Simulation summary

Crystal, Space group, Functional, Result
monoclinic NaLi2AlH6, "Pc, no. 7", DFT (r2SCAN), ρ 1.22 g/cc; cohesive energy per atom 2.48 eV/atom
monoclinic Li9Fe5O14, "C2, no. 5", r2SCAN+U, ρ 3.88 g/cc; decomposition energy (negative if stable) 17 meV atom⁻¹
cubic HfCo5, "F-43m, no. 216", DFT (r2SCAN), ρ 10.49 g/cc; decomposition energy (negative if stable) 45 meV atom⁻¹; cohesive energy per atom 5.12 eV/atom; DOS(EF) 0.97 per eV per atom
tetragonal Os2VAl, "P4/mmm, no. 123", DFT (r2SCAN), ρ 14.11 g/cc; decomposition energy (negative if stable) 23 meV atom⁻¹; cohesive energy per atom 6.68 eV/atom